Calculated properties

At the HSE06 with spin-orbit coupling level, Bi₂Mg₂Ba in P3̄m1 shows a calculated VBM–CBM gap of 0.42 eV.

According to r2SCAN+U+rVV10, Fe₆Ba₄O₁₂Te in I4̄3m has a density of 4.10 g/cm^3 and an energy relative to the most stable decomposition products of 42 meV/atom.

At the hybrid DFT (HSE06) level, NbBiCa₂O₆ in R3 shows a calculated VBM–CBM gap of 4.06 eV.

At the the study of a defect (r2SCAN, against HSE06's band edges, with one trapped carrier's self-interaction removed) level, B on Ge's site in MgAl3GeN5 in Cmc21 shows a defect formation energy E_f (EF at midgap, most favorable chemical potentials) of 1.89 eV.

At the r2SCAN+rVV10 level, Sr2BiInS5 in Cmc21 shows a density of 4.88 g/cm^3, an energy relative to the most stable decomposition products of -1 meV/atom and an atomisation energy per atom of 4.19 eV per atom.

According to DFT (r2SCAN), the (105) surface of Cu₄Ru₂Ba₂As₅ in I4/mmm has an E_surf of 0.82 J/m2.

According to r2SCAN+rVV10, the (100) surface of AuI in Cmcm has a work function φ of 5.27 eV.

At the DFT (r2SCAN) level, CeHf7O16 in P1 shows an ε∞ (r2SCAN) of 5.03.

At the r2SCAN+rVV10 level, Li₂Te in Pnma shows a density of 3.70 g/cm^3, an energy relative to the most stable decomposition products of 43 meV/atom and an atomisation energy per atom of 3.05 eV per atom. Measurements on Li2Te (Fm-3m) find a cohesive energy of 2.97 eV per atom (heats of formation). Measurements on Li2Te (fluorite, Fm-3m) find a density of 3.39 g/cm³ (X-ray).

At the a switching path (energies and Berry phases in r2SCAN+U) level, W₂HfMg₃Li₂O₁₂ in R3 shows an ideal switching field of 29.6 MV/cm.

According to DFT (PBEsol), AlHfAu₂ in Fm3̄m has a density of 14.23 g/cm^3, an energy relative to the most stable decomposition products of 33 meV/atom and a N(EF) of 0.28 per eV per atom.

At the r2SCAN+U level, KLiFe2Si4O12 in C2/m shows a net magnetization of 0.00 μB per atom.

According to DFT (r2SCAN), ScCsTe₂ in R3̄m has a density of 4.96 g/cm^3, an energy relative to the most stable decomposition products of -15 meV/atom and an atomisation energy per atom of 3.78 eV per atom.

According to hybrid DFT (HSE06), ordered In₁.₅Ga₀.₅O₃ in Pmmn has a calculated VBM–CBM gap of 2.71 eV.

According to r2SCAN+rVV10, ReCu₂Cl₆ in Pnn2 has a maximum local magnetic moment of 1.72 μ_B, a saturation magnetization of 0.00 T and a min(E_non-FM) − EFM of -24 meV per magnetic atom.

According to r2SCAN+rVV10, Sn₂SrN₂ in R3̄m has a density of 6.05 g/cm^3, an energy relative to the most stable decomposition products of 119 meV/atom and an atomisation energy per atom of 4.03 eV per atom.

According to DFT (r2SCAN), GaNiMg in P4/nmm has an incompressibility of 78 GPa.

At the r2SCAN+rVV10 level, InTa₇Te₂ in P4/mmm shows a calculated VBM–CBM gap of 0.00 eV.

According to DFT (r2SCAN), Mn₂ScB₄ in Immm has an atomic volume of 9.2 A^3/atom.

At the DFT (r2SCAN) level, La₄Sb₅ in P4̄3m (no spin) shows an E_f of -1.07 eV per atom.

According to DFT (r2SCAN), the (110) surface of RuCoZr₂ in Fm3̄m has a work function φ of 4.04 eV.

At the DFT (r2SCAN) level, Ga₂Ag₃Te₅ in Imm2 shows an E_f of -0.26 eV per atom.

At the HSE06+D3 level, InSeO₅H in P2₁/c shows an atomic volume of 13.1 A^3/atom.

At the r2SCAN+rVV10 level, Ag2HfI2Cl4 in P2/c shows an incompressibility of 12 GPa.

At the DFT (r2SCAN) level, AuPt₄Fe₅ in P4/mmm (remark: the magnetic order is undecided) shows a net magnetization of 1.74 μB per atom.

At the DFT (r2SCAN) level, Sr₄Ca₆O₂₆P₆ in P3̄ shows an atomic volume of 13.0 A^3/atom.

At the hybrid DFT (HSE06) level, Rh₁₂GaSb₁₁Se₁₂ in P3 shows a calculated VBM–CBM gap of 0.00 eV.

At the r2SCAN+rVV10 level, Y₃O₃ClF₂ in P3̄m1 shows a density of 4.72 g/cm^3, an energy relative to the most stable decomposition products of 41 meV/atom and an atomisation energy per atom of 6.71 eV per atom.

At the r2SCAN+rVV10 level, SnPbKCsBr₂Cl₄ in P1̄ shows a density of 3.92 g/cm^3 and an atomisation energy per atom of 3.26 eV per atom.

According to DFT (PBEsol), Cu3Ta2O8 in P-1 (remark: the magnetic order is undecided) has a net magnetization of 0.08 μB per atom.

According to DFT (r2SCAN), AlZrHf₂N in Cmcm has a density of 9.63 g/cm^3, an energy relative to the most stable decomposition products of 1 meV/atom, an atomisation energy per atom of 6.46 eV per atom and a N(EF) of 0.47 per eV per atom.

According to DFT (r2SCAN), O in an interstitial position (Oᵢ) in A15 Nb₃Te has a total magnetic moment of the cell with one extra O atom relative to the pristine cell of 0.00 μ_B.